First-principles data

* TiHfTe$_4$ [P2/m]: r²SCAN near-Fermi-level density of states (DOS, window half-width ≈ 0.2 eV) 0.323 states/eV per atom
* Hf6CuTe2 [P-62m]: r2SCAN+SOC near-Fermi-level density of states (DOS, window half-width ≈ 0.2 eV) 0.439 states/eV per atom